DFT results

HSE06 run on ferroelectric LiTaO3 (space group R3c), Ta 4f7/2 core level finished: binding energy from the valence band top = 22.39 eV
r²SCAN run on FeSi-type RuSi (space group P213), Ru 3d core level, reference: ruthenium, in space group 194 finished: binding energy from the valence band top = 279.92 eV, binding energy shift = -0.08 eV, initial state part of the shift = -0.44 eV, screening part of the shift = 0.36 eV
r²SCAN run on KInP₂S₇ (space group C2), K 2p XPS peak, reference: potassium, in space group 229 finished: binding energy from the valence band top = 292.91 eV, binding energy shift = -1.69 eV, initial state part of the shift = -3.09 eV, screening part of the shift = 1.40 eV
HSE06 run on Sr₂Nb₂O₇ (space group Cmcm), O 1s XPS peak finished: binding energy from the valence band top = 526.50 eV
HSE06 run on PNF₂ (space group Cmc2₁), N 1s XPS peak finished: binding energy from the valence band top = 394.96 eV
r²SCAN run on Cs₂Zr(IO₃)₆ (space group R3̄), I 3d XPS peak, reference: PbI2, in space group 164 finished: binding energy from the valence band top = 621.89 eV, binding energy shift = 4.19 eV, initial state part of the shift = 3.38 eV, screening part of the shift = 0.81 eV
HSE06 run on Ruddlesden-Popper Ba₂ZrO₄ (space group I4/mmm), Zr 3d5/2 XPS peak finished: binding energy from the valence band top = 177.60 eV
r²SCAN run on stannite-type Cu₂CdSnS₄, Sn 3d XPS peak, reference: white tin, in space group 141 finished: binding energy from the valence band top = 486.30 eV, binding energy shift = 1.40 eV, initial state part of the shift = 0.73 eV, screening part of the shift = 0.66 eV
HSE06 run on Bi2MgO6 (space group P42/mnm), Bi 4f7/2 core level finished: binding energy from the valence band top = 154.73 eV
HSE06 run on orthorhombic BaSi₂O₅, Si 2p3/2 XPS peak finished: binding energy from the valence band top = 98.84 eV
r²SCAN run on YVO₄ (space group I4₁/amd), O 1s XPS peak, reference: IrO2, in space group 136 finished: binding energy from the valence band top = 527.85 eV, binding energy shift = -2.15 eV, initial state part of the shift = -3.57 eV, screening part of the shift = 1.41 eV
r²SCAN run on In₃GaP₄ (space group P4̄3m), Ga 2p XPS peak, reference: gallium, in space group 64 finished: binding energy from the valence band top = 1116.53 eV, binding energy shift = 0.13 eV, initial state part of the shift = -0.55 eV, screening part of the shift = 0.68 eV